Calculated properties

Calculations on Ba4Nb2O9 (Imm2) with r²SCAN yield a density of 5.62 g/cm³ and a cohesive energy of 6.23 eV/atom.
Calculations on YNi4B (Imma) with r²SCAN yield a density of 7.67 g/cm³, a cohesive energy of 5.27 eV/atom and a states at Fermi level of 0.473 per eV per atom.
Calculations on La4O4Se3 (Amm2) (no spin) with r²SCAN+rVV10 yield a density of 6.19 g/cm³ and a cohesive energy of 6.47 eV/atom. In experiments on La4O4Se3 (Amm2), the density is 6.19 g/cm³ (single crystal, directly measured density).
Calculations on NiFeGaO4 (Imma) with GGA-PBE yield a density of 5.64 g/cm³, an energy above competing phases of 22 meV/atom and a cohesive energy of 4.87 eV/atom.
With r²SCAN+rVV10, we obtain for BOCl (Pca21) (non-spin-polarized) a density of 2.76 g/cm³ and a cohesive energy of 5.36 eV/atom.
With r²SCAN, we obtain for aluminum orthoarsenate (I41md) a density of 5.12 g/cm³, an energy above competing phases of 22 meV/atom and a cohesive energy of 5.12 eV/atom. In the lab, AlAsO4 (P3121) shows a density of 3.25 g/cm³.
Calculations on PbBiO2F (Pmn21) with r²SCAN yield a density of 8.83 g/cm³, an energy above competing phases of 10 meV/atom and a cohesive energy of 3.99 eV/atom.
With r²SCAN, we obtain for Sr2FeIrO6 (C2/m) a density of 6.89 g/cm³, an energy above competing phases of 49 meV/atom, a cohesive energy of 5.29 eV/atom and a states at Fermi level of 0.21 per eV per atom.
With r²SCAN, we obtain for NaLaTi2O6 (R32) a density of 5.10 g/cm³ and a cohesive energy of 6.45 eV/atom.
With r²SCANh, we obtain for β-Fe2O(PO4) a density of 4.16 g/cm³. Experiment gives Fe2O(PO4) (α, Pnma) a density of 4.039 g/cm³ (single crystal).
Calculations on NaAlSi2N4 (P21) with r²SCAN yield a density of 3.18 g/cm³ and a cohesive energy of 5.32 eV/atom.
Calculations on NiMnFeO4 (Imma) with r²SCAN+rVV10 yield a density of 5.47 g/cm³, an energy above competing phases of -12 meV/atom, a cohesive energy of 5.29 eV/atom and a states at Fermi level of 0.14 per eV per atom.
With r²SCAN, we obtain for ScAl3C3 (P63/mmc) a density of 3.32 g/cm³, an energy above competing phases of -83 meV/atom and a cohesive energy of 5.87 eV/atom.
Calculations on KLaTc2O6 (Pmma) with r²SCAN yield a density of 6.29 g/cm³ and a cohesive energy of 5.75 eV/atom.
Calculations on CaPdGa2 (Cmcm) with r²SCAN yield a density of 6.27 g/cm³, a cohesive energy of 3.67 eV/atom and a states at Fermi level of 0.42 per eV per atom.
With r²SCAN, we obtain for Ca4LaSbTe4 (Cmcm) a density of 4.65 g/cm³, an energy above competing phases of 38 meV/atom and a cohesive energy of 4.20 eV/atom.